DFT results

With DFT (r2SCAN), we obtain for a vacancy of O next to a vacancy of O in cubic Sc2O3 (space group Ia-3) (charge 0) (remark: such values missed their lab check, which had only other elements) a Sc 2p E_B(defective) − E_B(pristine) in the initial-state picture for an atom 1.5 Å from the defect centre of -0.29 eV, a mean Sc 2p BE shift vs. defect-free bulk in the initial-state approximation (2 atoms 2.8 Å from the defect centre, lower-valued of 2 groups at this distance) of -0.33 eV, an initial-state Sc 2p core-level binding energy shift relative to the pristine crystal, averaged over 2 atoms at 2.8 Å from the defect center (higher value of 2 inequivalent site types at that distance) of -0.15 eV and an average change in scandium 2p binding energy from its perfect-crystal value for 2 atoms 3.5 Å from the defect center (initial-state approximation) of -0.33 eV.